According to transition-state theory on r2SCAN+rVV10, the reaction O-[C3H9Si]* + MoCl5 → O-MoCl4* + [C3H9Si]Cl at a full inhibitor layer of (dimethylamino)trimethylsilane (bound by SiMe3(NMe2) + H* → SiC3H9* + C2H7N; 2.7 per nm²) on amorphous Al2O3 with 7.2 OH per nm² (1.11 nm² cell, gas at 10 Pa) (remark: not checked against measurements; one patch of a glass that a learned potential made; the slab has a lower form; with estimated vibrations) has a lg(A/s⁻¹) for the forward reaction of the adsorbed reactant, T = 400 °C of 11.0 and a base-10 logarithm of the unimolecular rate constant from the adsorbed state in s⁻¹ at 400 °C of 0.4.

According to transition-state theory on r2SCAN+rVV10, the reaction aniline → NHPh* + H* (by N-H scission) on a-WO₃ surface (4.1 OH nm⁻²) representing the native oxide of tungsten (1.46 nm² cell, gas at 10 Pa) (remark: this method missed its lab check on sticking probabilities; one patch of a glass that a learned potential made; with estimated vibrations) has a lg(A/s⁻¹) for the forward reaction of the adsorbed reactant, T = 250 °C of 12.9 and a base-10 logarithm of the unimolecular rate constant from the adsorbed state in s⁻¹ at 250 °C of -3.5.

According to transition-state theory on r2SCAN+rVV10, the reaction Ru(EtCp)2 → Ru(EtCp)* + EtCp* (Ru(EtCp)2 = bis(ethylcyclopentadienyl)ruthenium) at a full inhibitor layer of iodoethane (bound by EtI → C2H5* + I*; 2.7 per nm²) on clean Cu(111) surface (1.48 nm² cell, gas at 10 Pa) (remark: not checked against measurements; a surface atom is drawn up, over an unknown barrier; from a constrained structure, not a true saddle; with estimated vibrations) has a lg(A/s⁻¹) for the forward reaction of the adsorbed reactant, T = 250 °C of 13.9 and a base-10 logarithm of the unimolecular rate constant from the adsorbed state in s⁻¹ at 250 °C of -18.0.

According to transition-state theory on r2SCAN+rVV10, the reaction Mo(cht)(CO)3 → C10H7MoO3* + H* (by C-H scission; Mo(cht)(CO)3 = tricarbonyl(cycloheptatriene)molybdenum) at a full inhibitor layer of 3-hexyne (bound by hexyne → C6H9* + ½ H2; 3.4 per nm²), less one molecule per cell, on clean W(110) surface (1.48 nm² cell, gas at 10 Pa) (remark: not checked against measurements; from a constrained structure, not a true saddle; other bonds change too; the top may be a constrained point on the way into the layer; with estimated vibrations) has a lg(A/s⁻¹) for the forward reaction of the adsorbed reactant, T = 250 °C of 13.5 and a base-10 logarithm of the unimolecular rate constant from the adsorbed state in s⁻¹ at 250 °C of 1.9.

At the transition-state theory on r2SCAN+rVV10 level, the reaction N-H* + Mo(NtBu)2(NMe2)2 → N-Mo(NtBu)2(NMe2)* + HNMe2 (Mo(NtBu)2(NMe2)2 = bis(tert-butylimido)bis(dimethylamido)molybdenum) at a full inhibitor layer of acetylacetone (enol) (bound by Hacac + NH2* → C5H7O2* + NH3; 3.4 per nm²) on amorphous Si3N4 with 4.3 NH2 and 4.3 NH per nm² (1.16 nm² cell, gas at 10 Pa) (remark: not checked against measurements; crowded by its periodic images; from a constrained structure, not a true saddle; its edge-sharing tetrahedra may be unusually reactive; one patch of a glass that a learned potential made; the slab has a lower form; with estimated vibrations) shows a lg(A/s⁻¹) for the forward reaction of the adsorbed reactant, T = 250 °C of 10.7 and a base-10 logarithm of the unimolecular rate constant from the adsorbed state in s⁻¹ at 250 °C of -59.0.

According to transition-state theory on r2SCAN+rVV10, the reaction RuCp2 → Ru(C5H5)* + C5H5* (RuCp2 = bis(cyclopentadienyl)ruthenium) on (0001)-oriented Ru with a (2×2) superstructure of hcp-bound O (one O per four surface Ru atoms) (1.01 nm² cell, gas at 10 Pa) (remark: this method missed its lab check on sticking probabilities; the saddle covers only part of the step; with estimated vibrations) has a lg(A/s⁻¹) for the forward reaction of the adsorbed reactant, T = 250 °C of 13.0 and a base-10 logarithm of the unimolecular rate constant from the adsorbed state in s⁻¹ at 250 °C of 5.8.

According to transition-state theory on r2SCAN+rVV10, the reaction HfCp(OMe)3 → Hf(C5H5)(OMe)2* + OMe* (HfCp(OMe)3 = (cyclopentadienyl)trimethoxohafnium) on clean Mo(110) surface (1.12 nm² cell, gas at 10 Pa) (remark: this method missed its lab check on sticking probabilities; with estimated vibrations) has a lg(A/s⁻¹) for the forward reaction of the adsorbed reactant, T = 250 °C of 13.8 and a base-10 logarithm of the unimolecular rate constant from the adsorbed state in s⁻¹ at 250 °C of 9.0.

At the transition-state theory on r2SCAN+rVV10 level, the reaction MoO2Cl* + H2 → MoHOCl(OH)* on NH₂/NH₃-terminated AlN(0001) (75%/25% of top-layer Al sites) after N-H* + MoO₂Cl₂ → N-MoO₂Cl* + HCl (1.00 nm² cell, gas at 10 Pa) (remark: not checked against measurements; the polar slab has an unscreened field; the precursor's own reaction is doubtful; the reference surface relaxed to a lower form; with estimated vibrations) shows a lg(A/s⁻¹) for the forward reaction of the adsorbed reactant, T = 250 °C of 9.3 and a base-10 logarithm of the unimolecular rate constant from the adsorbed state in s⁻¹ at 250 °C of -5.9.

According to transition-state theory on r2SCAN+rVV10, the reaction WCl5 → WCl4* + Cl* at a full inhibitor layer of acetic acid (bound by AcOH → C2H3O2* + ½ H2; 5.6 per nm²) on clean TiN (100) facet (1.78 nm² cell, gas at 10 Pa) (remark: not checked against measurements; a higher saddle may lie on the way; each molecule is taken to wait as the bound ion; the adsorbed precursor is ionized, so this holds only at about one per cell; with estimated vibrations) has a lg(A/s⁻¹) for the forward reaction of the adsorbed reactant, T = 400 °C of 10.6 and a base-10 logarithm of the unimolecular rate constant from the adsorbed state in s⁻¹ at 400 °C of -10.7.

At the transition-state theory on r2SCAN+rVV10 level, the reaction MoF6 → MoF5* + F* (with one of the surface's O pulled off it and onto the Mo in the product's settled form) on amorphous Ta2O5 with 4.7 OH per nm² (1.27 nm² cell, gas at 10 Pa) (remark: this method missed its lab check on sticking probabilities; includes a surface proton's move; one patch of a glass that a learned potential made; the slab has a lower form; with estimated vibrations) shows a lg(A/s⁻¹) for the forward reaction of the adsorbed reactant, T = 250 °C of 13.1 and a base-10 logarithm of the unimolecular rate constant from the adsorbed state in s⁻¹ at 250 °C of 6.8.

According to transition-state theory on r2SCAN+rVV10, the reaction O-H* + CCTBA → O-Co2(CO)6(C6H10·H)* (CCTBA = dicobalt hexacarbonyl tert-butylacetylene) on amorphous SiO₂ surface bearing 4.1 OH groups per nm² (1.45 nm² cell, gas at 10 Pa) (remark: this method missed its lab check on sticking probabilities; one patch of a glass that a learned potential made; the adsorbed and transition states count from slightly different forms of the surface; the reference surface relaxed to a lower form; the slab has a lower form; with estimated vibrations) has a lg(A/s⁻¹) for the forward reaction of the adsorbed reactant, T = 250 °C of 12.3 and a base-10 logarithm of the unimolecular rate constant from the adsorbed state in s⁻¹ at 250 °C of -1.3.

According to transition-state theory on r2SCAN+rVV10, the reaction MoO2Cl2 → MoO2Cl* + Cl* at a full inhibitor layer of butanethiol (bound by BuSH + OH* → C4H9S* + H2O; 5.2 per nm²), less one molecule per cell, on amorphous InGaZnO4 with 6.9 OH per nm² (1.16 nm² cell, gas at 10 Pa) (remark: not checked against measurements; from a constrained structure, not a true saddle; one patch of a glass that a learned potential made; the slab has a lower form; the top may be a constrained point on the way into the layer; with estimated vibrations) has a lg(A/s⁻¹) for the forward reaction of the adsorbed reactant, T = 400 °C of 13.6 and a base-10 logarithm of the unimolecular rate constant from the adsorbed state in s⁻¹ at 400 °C of 12.4.